DFT results

According to r2SCAN+rVV10, Au (111) deposited on Ba2ZnO3 (010) has a shortest nearest-neighbor distance across the interface of 3.04 Å and an interface dipole of 2.54 eV.
According to r2SCAN+rVV10, Sn(100) on SrMoO3(110) (cubic perovskite structure) has a work of separation W_sep of 1.06 J m⁻², a work of adhesion (lesser of the work of separation and twice the metal surface energy) of 1.06 J m⁻², a θ_c of 38 ° and a separation between the metal and substrate slabs of 2.18 Å.
According to r2SCAN+rVV10, Mo3B2 (100) deposited on Bi4Se3 (0001) has a work of separation W_sep of 2.50 J m⁻², a shortest nearest-neighbor distance across the interface of 2.15 Å and a contact potential difference Φ(Mo3B2) − Φ(Bi4Se3) of -1.11 eV.
According to r2SCAN with HSE06 band edges, Ni2Si on 3C-SiC(001) (remark: this method failed its lab check) has an electron barrier height of 0.56 eV and a hole barrier height of 1.66 eV. Measurements on Ni2Si on SiC (4H) find a Schottky barrier for electrons of 1.5 eV (effective barrier of inhomogeneous contact, corrected for effective area, modified Richardson plot) and a Schottky barrier for holes of 0.75 eV (1e+20 carriers per cm³, annealed ohmic contact, Al-implanted p-type (Al concentration given), thermionic field emission fit, contact resistivity vs temperature).
According to r2SCAN+rVV10, WN (0001) deposited on SrCO3 (100) (remark: this method failed a lab check: work of separation) has a work of separation W_sep of 1.44 J m⁻².
According to r2SCAN+rVV10 with HSE06 band edges, Pm-3m CuAu3(110) on I-42d CuGaSe2(110) (remark: this method failed a lab check: a barrier's change between two metals on one substrate) has an electron barrier height of 0.66 eV and a hole barrier height of 0.70 eV.
At the DFT (r2SCAN) level, ScIn3 on CdZnTe2(110) shows an energy per unit interface area of -0.03 J m⁻².
At the HSE06+SOC level, an In0.125Al0.8125Ga0.0625As/AlAs heterostructure, strained to Al0.25Ga0.75As (001) shows a barrier height for electrons going from In0.125Al0.8125Ga0.0625As to AlAs of -0.074 eV, a barrier height for holes going from In0.125Al0.8125Ga0.0625As to AlAs of 0.168 eV, a calculated energy gap of In0.125Al0.8125Ga0.0625As of 1.883 eV and a calculated energy gap of AlAs of 1.977 eV.
According to r2SCAN+rVV10, TiAl3 (001) deposited on HfPdSn (110) has a shortest nearest-neighbor distance across the interface of 2.55 Å and an interface dipole of 0.16 eV.
At the r2SCAN+rVV10 level, Sb (0001) in contact with Si-terminated CoSi (111) (FeSi type) shows a work of separation W_sep of 1.49 J m⁻², a θ_c of 0 ° and a separation between the metal and substrate slabs of 1.49 Å.
According to r2SCAN with HSE06 band edges, the crystalline Ir3Os/HfO2 interface, with 2 interfacial O atoms per nm² (remark: a learned potential made the glass; doubtful) has a hole barrier height of 2.614 eV.
At the r2SCAN+rVV10 with dielectric-dependent hybrid r2SCAN band edges level, I-42d ZnSnP2(100) on I-42d CdSnP2(100), fit 2 (remark: not checked against measurements) shows a barrier height for holes going from ZnSnP2 to CdSnP2 of 0.08 eV and a barrier height for electrons going from CdSnP2 to ZnSnP2 of 0.57 eV.